Computed values

According to DFT (PBE), Ni$_9$Sn$_2$Sb (#139) (under uniaxial strain of +1.5% in the [100] direction) (remark: doubtful: the average over energy may be far from the value at the Fermi level itself, and can even change the other way) has a density of states within about 0.4 eV of the Fermi level of 0.869 states/eV per atom.
At the optB88-vdW level, ScYAl$_2$O$_6$ (#164) shows a hole mass (harmonic mean over directions) of 1.188 m_e.
At the DFT (PBE) level, WSeTe (P-3m1) shows a calculated smallest direct gap of 1.189 eV.
At the DFT (PBEsol) level, TaIrCo2 (P4/mmm) shows a density of states within about 0.2 eV of the Fermi level of 0.822 states/eV per atom and a mean Fermi velocity of 3.054 10⁵ m/s.
At the rVV10 level, ordered Ge$_{0.125}$Si$_{0.875}$C (#156) (under uniaxial strain of +1% in the [0001] direction) shows a mean electron effective mass of 0.37 m_e.
According to DFT (PBEsol), ZnAl$_2$O$_4$ spinel (#227) ((001) biaxial strain, ε = +1.2%) (remark: doubtful) has a hole mass (harmonic mean over directions) of 0.874 m_e.
At the SevenNet-l3i5 (machine-learned potential) level, Cu$_2$ScAlO$_4$ (#164) shows a formation energy of -2.2 eV/atom.
According to r2SCAN+rVV10, Ti4CN3 (Cmmm) (+2% biaxial strain in the (001) plane, other dimensions held) has a density of states within about 0.2 eV of the Fermi level of 0.368 states/eV per atom.
According to DFT (PBEsol), CsCl-type LiAu has a density of states within about 0.4 eV of the Fermi level of 0.235 states/eV per atom and a highest zone-centre vibration of the computed cell of 412.1 cm⁻¹.
At the PET-MAD-S 1.6 (machine-learned potential) level, alpha-ZrSi (-2.4% biaxial strain parallel to (001), zero out-of-plane strain) shows an energy relative to the unstrained cell of 21.08 meV/atom and a mean in-plane stress, positive in tension of -8.432 GPa.
At the DFT (PBEsol) level, ordered CdSe$_{0.5}$Te$_{0.5}$ (#8) ((001) biaxial strain, ε = -2%) shows an energy relative to the unstrained cell of 6.634 meV/atom and a mean in-plane stress, positive in tension of -1.605 GPa.
According to DFT (PBE), ordered SrHf$_{0.5}$Ti$_{0.5}$O$_3$ (#38) ((001) biaxial strain, ε = -3%) has a lattice constant a of 7.761 Å, a lattice constant b of 5.592 Å, a lattice constant c of 5.958 Å, a density of 6.391 g/cm³, a mean distance to the nearest neighbour of 2.066 Å and a shortest distance from Hf to its first shell of neighbours of 2.012 Å.